First-principles data

Compound & Case & Theory & Remark & log10 of the first-order pre-exponential factor for reaction of the adsorbed species in s⁻¹ at 400 °C & Common logarithm of the forward reaction rate coefficient (per second, from the adsorbed state) at 400 °C \\
\hline
amorphous SiO2 with 4.1 OH per nm² & reaction O-[C4H12NSi]* + MoCl5 → O-MoCl4* + [C4H12NSi]Cl at a full inhibitor layer of bis(dimethylamino)dimethylsilane (bound by SiMe2(NMe2)2 + H* → SiC4H12N* + C2H7N; 2.1 per nm²), 1.45 nm² cell, gas at 10 Pa & transition-state theory on r²SCAN+rVV10 & not checked against measurements; one patch of a glass that a learned potential made; the slab has a lower form; with estimated vibrations & 13.2 & -5.9 \\